compound & space group & system & functional & remark & result \\
\hline
Sb-doped wurtzite GaN with Sb on 8.33% of cation sites & - & unstressed, disorder represented by a single Ga44Sb4N48 quasirandom cell & r2SCAN+rVV10 & not checked against measurements & open-circuit LA velocity along c, v_L^D 7.55 km/s \\
bare platinum(111) & - & reaction MoCl5 → MoCl4* + Cl* at a full inhibitor layer of (dimethylamino)trimethylsilane (bound by SiMe3(NMe2) → SiC5H14N* + ½ H2; 1.8 per nm²), less one molecule per cell,, cell footprint 1.67 nm², gas pressure set to 10 Pa & transition-state theory on optB88-vdW//r2SCAN+rVV10 & not checked against measurements; an unconfirmed saddle; its electronic state is in doubt; with estimated vibrations & activation energy of the reaction from the adsorbed state, from the local Arrhenius slope at 400 °C 0.17 eV; base-10 logarithm of the unimolecular rate constant from the adsorbed state in s⁻¹ at 400 °C 11.9; log10 of forward reaction events per site per second at 400 °C, disregarding the reverse reaction 4.1 \\
the reaction Pt(Cp)* → Pt* + (Cp)* on Si-terminated PtSi(011) (axes b < a < c) & - & - & harmonic transition-state theory on rev-vdW-DF2 & this method missed its lab check on barriers; the saddle has no imaginary mode on a rigid slab & log10 k_fwd (s⁻¹) at 200 °C 5.7; log10 k_fwd (s⁻¹) at 300 °C 7.1; log10 k_fwd (s⁻¹) at 400 °C 8.2; lg(k_rev/s⁻¹) at 300 °C, site-normalised, unit coverages 10.7 \\
reaction between adsorbed NH2 and adsorbed O giving adsorbed NH and adsorbed OH on Si-terminated C49-TiSi2(021) (indexed with a < c < b) & - & - & rev-vdW-DF2 & not checked against measurements & ΔE_r (each adsorbed species calculated separately) 0.50 eV \\
Si–Si bond cleavage in the silicon cluster model Si(SiH3)F2-SiH3 by aqueous HO2⁻ with the O–O bond left intact & - & associative attack at 1 molar etchant, with 3 more water molecules included explicitly & ωB97M-V/SMD//B3LYP-D4 & this method missed its lab check; rough, as its top isn't a saddle & ΔE‡_elec(gas) contribution to ΔG‡ (25 °C) 126.9 kJ/mol; implicit-solvent correction to the activation free energy at 25 °C -39.7 kJ/mol; contribution of the zero-point energy change to the free energy of activation at 25 °C -11.9 kJ/mol; thermal enthalpy component of the free energy barrier at 25 °C 4.1 kJ/mol; −TΔ‡S (25 °C) -10.0 kJ/mol \\
wurtzite-type AlN with calcium substituted on 8.33% and silicon on 8.33% of the cation sites & - & (0001) film, equibiaxial strain +3%, one SQS realization, cell contents Al40Ca4Si4N48 & r2SCAN+rVV10 & - & effective coordination of Al atoms 3.9; average bond length l_av of Al 1.917 Å; effective coordination of Ca atoms 4.1; average bond length l_av of Ca 2.256 Å; effective coordination of Si atoms 3.9; average bond length l_av of Si 1.804 Å \\
amorphous In-Zn oxide (In:Zn = 2:1) & - & Zn atom (bonded to 4 O; 3.75 Å from the defect) at an O vacancy holding one H (charge +1; as H on metal; the missing O was bonded to 3 In and 1 Zn; nearest metals Zn at 2.2 Å, In at 2.2 Å, In at 2.3 Å, In at 2.3 Å and Zn at 3.4 Å) & LAK on r2SCAN geometries & such values missed their lab check; a learned potential made the glass & C_Q(⁶⁷Zn) 15.8 MHz \\
clean (0001) surface of ruthenium & - & surface Ru atom (bonded to 9 Ru, and to Cl and Si of the adsorbate; level with the adsorbate-free surface's top heavy atom) beside reacted SiCl4 (split into Cl3Si (on Ru) and Cl (on Ru)), adsorbed at a surface density of 0.99 × 10¹⁴ per cm² & PBEsol ΔSCF on r2SCAN+rVV10 geometries & its lab check passed, but had no case like this; other products may be lower & Ru 3d5/2 binding energy (referenced to the Fermi level, calibrated to one measured line) 279.80 eV; ruthenium 3d5/2 core-electron binding energy shift (ΔCEBE) from the same level in the substrate -0.20 eV \\
initially bare Si0.5Ge0.5(100), with buckled dimers (p(2×2)), after adsorbing 3.3 Br per nm² & - & reaction 1/2 Br2(g) → Br(surface), simulation cell with a 1.23 nm² cross-section parallel to the surface & RPA@PBEsol//r2SCAN+rVV10 & r2SCAN+rVV10 missed its lab check on metals; one random arrangement of the alloy & cumulative average reaction energy up to this coverage, starting from zero -2.12 eV \\
gaseous Bi(NMe2)3⁻ & - & doublet, anion of: tris(dimethylamido)bismuth & ωB97X-D3(BJ) & - & energy of zero-point vibrations 6.552 eV \\
indium gallium zinc oxide & P2/m & Li_Zn-v_In, cation-ordered structure, In site coordinated by 6 O, average distance 2.19 Å, total magnetic moment 2 μB for q = -2 and 1 μB for q = -3 & r2SCAN & one charge is never the lowest (negative U); the pair isn't bound at some charges; this method missed its lab check & triple acceptor level (2-/3-) above E_v 0.63 eV; triple acceptor level (2-/3-) below E_c 1.16 eV \\
surface reaction AlHCl2_ads → AlHCl_ads + Cl_ads on single-crystal Co(0001) & - & - & harmonic transition-state theory on RPBE//rev-vdW-DF2 & the path may not begin at the reactant's pose & lg(k_rev/s⁻¹) at 300 °C, site-normalised, unit coverages 11.3; log10 of the reactive uptake coefficient per gas-surface collision at T = 300 °C -0.1 \\